Computed values

We ran PBEsol on VFe2B4 (Immm) and found that its density is 6.329 g/cm³, its mean distance to the nearest neighbour is 1.909 Å, its lattice constant a is 2.935 Å, its lattice constant b is 2.943 Å, its lattice constant c is 12.50 Å and its mean distance from the V site to its 12 nearest neighbours is 2.286 Å.
When Mn₃Co₃Ni₂ (Immm, #71) ((100)-plane biaxial strain: +2%) is calculated with r2SCAN, the net magnetic moment is 1.83 μB/atom.
We ran HSE06 on GdCuF₆ (R-3m, #166) (at the lattice parameters of LaCuF₆) and found that its largest spin moment on one atom is 6.851 μB.
When NaHCl₂ (Pnnm, #58) (+1.5% uniaxial strain parallel to [010]) is calculated with HSE06 (remark: doubtful: two programs disagree under PBEsol), the lattice constant c is 4.191 Å.
We ran SevenNet-0 (machine-learned potential) on NbTa₅Mo₆ (Immm, #71) (shear strain of +3.6% between the [001] and [010] directions) and found that its energy relative to the unstrained cell is 2.654 meV/atom and its shear stress is 1.416 GPa.
When Ag₂AsOF₅ (Imm2, #44) ((001)-plane biaxial strain: +2%) is calculated with MS-PBEl, the volume is 19.0 Å³/atom.
We ran LDA on K2NiF4-type Ca₂GeO₄ and found that its mean electron effective mass is 0.46 m_e.
When AlGa4NP4 (P1) is calculated with r2SCAN, the volume is 18.1 Å³/atom.
We ran rVV10 on SiF4 (C2/c) (+2% biaxial strain in the (001) plane) and found that its mean electron effective mass is 0.63 m_e.
We ran PET-OMat-S (machine-learned potential) on CsKReBr₆ (F-43m, #216) (remark: not the ground state) and found that its longitudinal speed of sound in a polycrystal is 1.736 km/s, its transverse speed of sound in a polycrystal is 0.894 km/s and its elastic Debye temperature is 90.32 K.
When β-Ge₃N₄ (P6₃/m, #176) ((11-20)-plane biaxial strain: +1%) is calculated with HSE06, the theoretical band gap is 3.71 eV.
When Co₄Cu₃ (I4/mmm, #139) (-2% uniaxial strain parallel to [100]) is calculated with MEAM (force field), the energy relative to the unstrained cell is 3.059 meV/atom and the uniaxial stress, positive in tension is -4.365 GPa.
When an atomically thin sheet of GeInGaTe₄ is calculated with r2SCAN, the formation energy is -0.20 eV/atom.
When ScHfIrCo (F-43m, #216) (+2% (110) biaxial strain, out-of-plane dimension fixed) is calculated with LDA, the theoretical band gap is 0.00 eV.
When Ag₂B (Immm, #71) (under 4 GPa pressure) is calculated with PET-OMAD-S (machine-learned potential), the volume is 13.8 Å³/atom.
We ran rVV10 on Ni₅B₂ (Cmmm, #65) and found that its formation energy is -0.07 eV/atom.
We ran r2SCAN on Ta₇Mo (P4/mmm, #123) and found that its lattice constant a is 4.642 Å, its lattice constant c is 6.584 Å, its density is 15.95 g/cm³, its mean distance to the nearest neighbour is 2.834 Å, its shortest distance from Ta to its first shell of neighbours is 2.823 Å and its longest distance from Ta to its first shell of neighbours is 3.369 Å.
We ran OFR2 on VMn₂Ge (P4/mmm, #123) and found that its net magnetic moment is 0.25 μB/atom.
When CaFeIrGe₂ (F222, #22) (F222 configuration) is calculated with HSE06, the theoretical band gap is 0.00 eV.
We ran LDA on IrAgZnGa (F-43m, #216) and found that its density of states within about 0.2 eV of the Fermi level is 0.376 states/eV per atom, its mean Fermi velocity is 8.220 10⁵ m/s, its shear modulus (Hill average) is 43.99 GPa, its Young's modulus (Hill average) is 122.9 GPa, its elastic constant C11 is 212.9 GPa and its elastic constant C12 is 191.2 GPa.
We ran HSE06 on Fe8GaC4 (I4/m) and found that its largest spin moment on one atom is 2.272 μB.
When FeCSi (C2/m, #12) is calculated with PBEsol (remark: not the ground state), the volume is 9.4 Å³/atom.
When ZrTaAu₈ (P4/m, #83) is calculated with r²SCAN+SOC (remark: doubtful: it includes the strain energy of another functional's geometry), the formation energy is -0.24 eV/atom.
When NbWCu2Rh2 (Imm2) is calculated with HSE06, the density of states within about 0.2 eV of the Fermi level is 0.765 states/eV per atom.
We ran HSE06 on SnSi4Ge4C (Cm) (+0.75% biaxial strain in the (100) plane) and found that its energy relative to the unstrained cell is 1.348 meV/atom and its mean in-plane stress, positive in tension is 1.429 GPa.
When Sc₂FeGa₄Ge₂ (I4/mmm, #139) is calculated with HSE06, the formation energy is -0.35 eV/atom.
We ran r2SCAN on Au6ZnGa (Cmmm) (+0.75% shear strain between [010] and [100]) and found that its mean distance to the nearest neighbour is 2.758 Å, its shortest distance from Zn to its first shell of neighbours is 2.710 Å and its longest distance from Zn to its first shell of neighbours is 3.073 Å.
When BaGa₄O₇ (Pmn2₁, #31) ((001)-plane biaxial strain: -1%) is calculated with SevenNet-l3i5 (machine-learned potential), the energy relative to the unstrained cell is 0.821 meV/atom and the mean in-plane stress, positive in tension is -0.873 GPa.
When NbSeSH (R3m, #160) (-4.5% uniaxial strain parallel to [11-20]) is calculated with TM (remark: doubtful), the mean electron effective mass is 0.65 m_e.
When AgCdAlTe₃ (Cm, #8) ((001)-plane biaxial strain: +1.6%) is calculated with r2SCAN, the theoretical smallest direct gap is 0.868 eV.
We ran HSE06 on Co₈Ga (I4/mmm, #139) and found that its net magnetic moment is 1.56 μB/atom.
When W₅Ta (P4/mmm, #123) ((001)-plane biaxial strain: -2%) is calculated with PBEsol, the volume is 15.6 Å³/atom.